1. Li2AgI3 (Cmc21): PBEsol ΔH_f -1.03 eV per atom
2. tetragonal erbium titanium germanide (ErTiGe) (P4/nmm), (100) facet, 4.0-Å-thick slab: PBEsol calculated bandgap energy 0.00 eV
3. perovskite BiInO3 (Pna21): r2SCAN optical absorption threshold at 10 per micron 3.614 eV, R(589 nm) 17.80 %, refractive index n (λ = 589 nm) 2.459, extinction coefficient k at 589 nm 0.000, refractive index n (λ = 193 nm) 2.030, extinction coefficient k at 193 nm 1.511
4. tetragonal intermetallic TiAl4 (I4/m): r2SCAN (remark: doubtful: it includes the strain energy of another functional's geometry) ΔH_f -0.24 eV per atom
5. triclinic platinum aluminum indium silicide (Pt6Al7InSi) (P1): MACE-MPA-0 (machine-learned potential) shear modulus (VRH average) 56.97 GPa, isotropic Young's modulus in the Voigt–Reuss–Hill (VRH) scheme 151.8 GPa, highest zone-center phonon frequency of the computed cell 340.0 cm^-1, mixing energy relative to Pt6In8Si and Pt6Al8Si in the R-3 structure 22.04 meV atom⁻¹, Poisson's ratio (Voigt–Reuss–Hill average) 0.332, polycrystalline longitudinal sound velocity 4.742 km/s
6. hexagonal intermetallic Ti2Cu3Al (P63/mmc): PBEsol ΔH_f -0.22 eV per atom
7. tetragonal intermetallic MgPt2Al (I4/mmm): PBEsol DOS within ~0.2 eV of E_F 0.239 states/eV per atom, mean Fermi velocity ⟨v_F⟩ 9.902 10⁵ m/s, shear modulus (VRH average) 67.97 GPa, isotropic Young's modulus in the Voigt–Reuss–Hill (VRH) scheme 180.3 GPa, C11 235.7 GPa, C12 140.2 GPa
8. monoclinic MnN2Cl2 (C2/m), neutral Cl_{N} center, 35-atom host supercell: r2SCAN+rVV10 (remark: not the ground state) average outward relaxation of the first-neighbor shell around the defect 0.424 angstrom, max. displacement of host atoms 0.425 angstrom
9. Mg3Pd3Ga2 (Cmcm): HSE06 calculated bandgap energy 0.00 eV
10. monoclinic titanium molybdenum telluride (TiMo3Te8) (Cm), neutral Mo_{Te} center (site 1 of 4), 24-atom supercell, elemental reference states: HSE06 (remark: doubtful: it includes the strain energy of another functional's geometry) defect formation energy 3.75 eV
11. Zr5Ti3Cd4Au4 (Pm): r2SCAN mean separation ⟨d⟩ between titanium and its 9 closest neighbors 2.961 angstrom, mean separation ⟨d⟩ between zirconium and its 9 closest neighbors 3.012 angstrom
12. tetragonal intermetallic Ti3Fe2Zn (P4/mmm): MS-PBEl DOS within ~0.4 eV of E_F 0.454 states/eV per atom
13. AuSbS2 (P-1), (010) surface, 11.6 Å film: HSE06 VBM depth below vacuum 5.71 eV
14. Hf3Co2PtGe3 (Amm2): r2SCAN (remark: doubtful: the cell and its end members may not have kept one structure) mixing energy relative to HfPtGe and HfCoGe in the P-62m structure 18.30 meV atom⁻¹
15. trigonal tantalum vanadium carbide (Ta4V2C3) (P3m1), neutral Ta_{i} center, 36-atom supercell, elemental reference states: mBEEF (remark: doubtful: it includes the strain energy of another functional's geometry) defect formation energy 9.13 eV
16. Zr3AlC2 MAX phase (P63/mmc), Cr substituting for Al, 1 in 6: r2SCAN ΔE_sub 1.98 eV
17. triclinic CoPd2Ge7Sb (P1): r2SCAN V/N 18.3 Å3/atom
18. monoclinic scandium hafnium telluride (ScHfTe4) (P2/m): rVV10 lowest optical-branch frequency at the BZ center (negative for an imaginary mode) 65.87 cm^-1
19. orthorhombic lanthanum iridium germanide (La2IrGe3) (Fmmm), Pd_{Ir} center, substituted fraction x = 1/4: vdW-DF-cx DOS within ~0.4 eV of E_F 0.466 states/eV per atom
20. HfRu2FeC (P4/mmm), neutral Fe vacancy, 30-atom cell, from the pure elements: PBEsol defect formation energy 1.91 eV
21. BaMgAu (P4/nmm), (101) surface, 7.9 Å film: r2SCAN+SOC DOS within ~0.2 eV of E_F 0.666 states/eV per atom
22. tetragonal UNCl (P4/nmm): PBEsol ΔH_f -1.61 eV per atom
23. BaCuSF (P4/nmm), (100) surface, 8.1 Å film: PBEsol E_vac − E_CBM 1.87 eV
24. orthorhombic ordered Ba0.5Ca0.5O (Pnma): BLYP calculated width of the largest electronic gap close to E_F 3.003 eV, calculated energy of the lowest unoccupied state relative to the highest occupied state 3.003 eV